half-Heusler PtSnZr by PET-OMAD, Reuss's bound at 300 K (on a structure that the potential relaxed and DFT didn't) -> Reuss bulk modulus at 300 K from a machine-learning interatomic potential 132 GPa
tetragonal Ga2Ir3Zn in P4/mmm by a learned potential, Reuss's bound at 300 K, on a structure that the potential relaxed and DFT didn't -> Reuss bulk modulus at 300 K from a machine-learning interatomic potential 228.2 GPa
orthorhombic Cu2In3Sn in Fmm2 by PET-OMAD, Reuss's bound at 300 K, on a structure that the potential relaxed and DFT didn't -> Reuss bulk modulus at 300 K from a machine-learning interatomic potential 62.1 GPa
orthorhombic Ag2Al in Pnma by a learned potential, Reuss's bound at 300 K, on a structure that the potential relaxed and DFT didn't -> Reuss bulk modulus at 300 K from a machine-learning interatomic potential 99.9 GPa
tetragonal LaSi2Tc2 in I4/mmm by a learned potential, Reuss's bound at 300 K, on a structure that the potential relaxed and DFT didn't -> Reuss bulk modulus at 300 K from a machine-learning interatomic potential 133.4 GPa
LiCo2CrO4 in Cmmm by a learned potential, Reuss's bound at 300 K, on a structure that the potential relaxed and DFT didn't -> Reuss bulk modulus at 300 K from a machine-learning interatomic potential 159.8 GPa
hexagonal BP3Zr5 in P63/mcm by a learned potential, Reuss's bound at 300 K, on a structure that the potential relaxed and DFT didn't -> Reuss bulk modulus at 300 K from a machine-learning interatomic potential 161.9 GPa
orthorhombic Au3Ba2Ge5 in Ibam by a learned potential, Reuss's bound at 300 K, on a structure that the potential relaxed and DFT didn't -> Reuss bulk modulus at 300 K from a machine-learning interatomic potential 72.9 GPa